low-density a-InGaZnO4 model with ρ = 5.24 g·cm⁻³, O atom (bonded to 2 In and 1 Ga; 3.48 Å from the defect) at interstitial H (charge -1; as a hydroxyl; nearest metals Ga at 2.5 Å, In at 2.6 Å, In at 2.9 Å, Ga at 2.9 Å and In at 3.0 Å); r2SCAN (remark: such values missed their lab check; a learned potential made the glass; metals trap two of the electrons, and in HSE06 such forms are almost never as stable as charge +1; includes a lasting rearrangement of the glass); ¹⁷O quadrupolar coupling constant C_Q: 5.48 MHz; electric-field-gradient (EFG) asymmetry η: 0.57